Computed values

At the r²SCAN+rVV10 level, a short-circuited TiN(111)/Al0.67Sc0.33N(0001)/TiN(111) capacitor with a wurtzite film and Ti-terminated electrodes (8 cation planes thick, ordered alloy with zigzag chains of the rarer cation, rock-salt TiN strained to fit the film, single domain, with Al in place of the metal of the electrode's first plane at its top interface, polarized toward the top interface, planes counted from the interface that the polarization points away from) (remark: not checked against measurements; the electrode is strained by up to 5.6%) shows a mean cation Bader charge in cation plane 7 of 2.23 e and a mean cation Bader charge in cation plane 8 of 2.05 e.

According to r²SCAN+rVV10, the TiN/o-Hf0.5Zr0.5O2/TiN stack in short circuit ((001)-oriented Pca2_1 film, Ti-terminated (111) electrodes) (8 cation planes thick, ordered alloy, rock-salt TiN strained to fit the film, abrupt single-domain model, polarization counted from cubic fluorite, polarized from bottom to top, with one added H atom between cation planes 4 and 5 from the bottom, one per 79 Å², neutral cell, planes counted from the interface that the polarization points away from) (remark: not checked against measurements; the film became distorted at an interface) has a mean cation Bader charge in cation plane 7 of 2.53 e and a mean cation Bader charge in cation plane 8 of 1.94 e.

According to r²SCAN+rVV10, a short-circuited Nb(111)/wurtzite Al0.67Sc0.33N(0001)/Nb(111) capacitor (8 cation planes thick, ordered alloy with zigzag chains of the rarer cation, bcc Nb strained to fit the film, abrupt single-domain model, planes counted from the interface that the polarization points away from) (remark: not checked against measurements; the electrode is strained by up to 5.3%) has a mean cation Bader charge in cation plane 7 of 2.22 e and a mean cation Bader charge in cation plane 8 of 1.89 e.

At the r²SCAN+rVV10 level, a short-circuited W(110)/ZrO2(001)/W(110) capacitor with a polar Pca2_1 film (8 cation planes thick, bcc W strained to fit the film, abrupt single-domain model, polarization counted from cubic fluorite, with 1 O added for each outermost cation at its top interface, polarized away from the top interface, planes counted from the interface that the polarization points away from) (remark: not checked against measurements) shows a mean cation Bader charge in cation plane 7 of 2.67 e and a mean cation Bader charge in cation plane 8 of 2.30 e.

According to r²SCAN+rVV10, a short-circuited Pt(111)/wurtzite Al0.86B0.14N(0001)/Pt(111) capacitor (8 cation layers thick, ordered alloy with zigzag minority-cation chains, fcc Pt strained to match the film, abrupt interfaces, single domain, layers numbered from the interface the polarization points away from) (remark: not checked against measurements; an electrode reconstructed) has a mean cation Bader charge in cation plane 7 of 2.36 e and a mean cation Bader charge in cation plane 8 of 2.33 e.

According to r²SCAN+rVV10, a short-circuited Mo(110)/wurtzite Al0.67Sc0.33N(0001)/Mo(110) capacitor (8 cation planes thick, ordered alloy with zigzag chains of the rarer cation, bcc Mo strained to fit the film, abrupt single-domain model, with Nb in place of the metal of the electrode's first plane at its top interface, polarized toward the top interface, planes counted from the interface that the polarization points away from) (remark: not checked against measurements) has a mean cation Bader charge in cation plane 7 of 2.22 e and a mean cation Bader charge in cation plane 8 of 1.90 e.

According to r²SCAN+rVV10, the RuO2/o-Hf0.5Zr0.5O2/RuO2 stack in short circuit ((001)-oriented Pca2_1 film, O-terminated (100) electrodes) (8 cation planes thick, ordered alloy, rutile RuO2 strained to fit the film, abrupt single-domain model, polarization counted from cubic fluorite, with 1/2 O added and 1/2 H added for each outermost cation at its top interface, polarized away from the top interface, planes counted from the interface that the polarization points away from) (remark: not checked against measurements; the film became distorted at an interface) has a mean cation Bader charge in cation plane 7 of 2.66 e and a mean cation Bader charge in cation plane 8 of 2.63 e.

At the r²SCAN+rVV10 level, the TaN/o-Hf0.5Zr0.5O2/TaN stack in short circuit ((001)-oriented Pca2_1 film, Ta-terminated (111) electrodes) (8 cation planes thick, ordered alloy, rock-salt TaN strained to fit the film, abrupt single-domain model, polarization counted from cubic fluorite, with 1/2 H added for each outermost cation at its top interface, polarized away from the top interface, planes counted from the interface that the polarization points away from) (remark: not checked against measurements) shows a mean cation Bader charge in cation plane 7 of 2.66 e and a mean cation Bader charge in cation plane 8 of 2.15 e.

According to r²SCAN+rVV10, a shorted capacitor of wurtzite AlN (0001) between Ni(001) electrodes (8 cation planes thick, fcc Ni strained to fit the film, abrupt single-domain model, planes counted from the interface that the polarization points away from) (remark: not checked against measurements; the electrode is strained by up to 5.8%) has a mean cation Bader charge in cation plane 7 of 2.40 e and a mean cation Bader charge in cation plane 8 of 2.28 e.

According to r²SCAN+rVV10, a shorted ferroelectric capacitor with P4mm PbTiO3(001) meeting the terminal Ru plane of RuAl(001) at both interfaces (16 cation planes thick, ending in TiO2 below and PbO above, CsCl-type RuAl strained to fit the film, abrupt single-domain model, polarized away from the top interface, planes counted from the interface that the polarization points away from) (remark: not checked against measurements; the electrode is strained by up to 8.0%) has a mean cation Bader charge in cation plane 7 of 1.43 e, a mean cation Bader charge in cation plane 8 of 2.29 e, a mean cation Bader charge in cation plane 9 of 1.43 e, a mean cation Bader charge in cation plane 10 of 2.29 e, a mean cation Bader charge in cation plane 11 of 1.43 e and a mean cation Bader charge in cation plane 12 of 2.29 e.

According to r²SCAN+rVV10, a shorted capacitor of tetragonal (P4mm) BaTiO3 (001) on SrO-ended SrRuO3(001) and under Au(001) (17 cation planes thick, ending in TiO2, cubic perovskite SrRuO3 and fcc Au strained to fit the film, abrupt single-domain model, polarized away from the top interface, planes counted from the interface that the polarization points away from) (remark: not checked against measurements) has a mean cation Bader charge in cation plane 7 of 2.30 e, a mean cation Bader charge in cation plane 8 of 1.56 e, a mean cation Bader charge in cation plane 9 of 2.30 e, a mean cation Bader charge in cation plane 10 of 1.56 e, a mean cation Bader charge in cation plane 11 of 2.30 e and a mean cation Bader charge in cation plane 12 of 1.56 e.

According to r²SCAN+rVV10, a shorted capacitor of polar (Pca21) Hf0.5Zr0.5O2 (001) between Si-ended CoSi2(001) electrodes (8 cation planes thick, ordered alloy, fluorite-type CoSi2 strained to fit the film, abrupt single-domain model, polarization counted from cubic fluorite, with 1 O added for each outermost cation at its top interface, polarized away from the top interface, planes counted from the interface that the polarization points away from) (remark: not checked against measurements; the electrode is strained by up to 5.1%) has a mean cation Bader charge in cation plane 7 of 2.66 e and a mean cation Bader charge in cation plane 8 of 2.30 e.